Computed values

## Mg2Mo3O8 (P63mc, hexagonal)
optB88-vdW results
remark: doubtful: it includes the strain energy of another functional's geometry
enthalpy of formation: -2.50 eV per atom